Calculated properties

* tetragonal TiSiO4 (space group #119): PBE (remark: doubtful: it includes the strain energy of another functional's geometry) energy of mixing from TiO2 and SiO2 in the I41/amd structure 37.21 meV/atom